Computed values

compound, symmetry, system, functional, remark, reciprocal of the direction-averaged inverse hole effective mass [mₑ]
Ag2ZnSiO4, Pc, -, r2SCAN meta-GGA, doubtful, 2.959
Mg2CdSnO4, Imm2, -, DFT (PBEsol), -, 0.443
NbSeSH, R3m, -4.5% axial strain along [11-20] at fixed cross-section, TM, -, 0.727
WMoS3Se, -, "sheet, -1% uniaxial strain in its plane, at right angles to a shortest lattice vector", WC, -, 0.489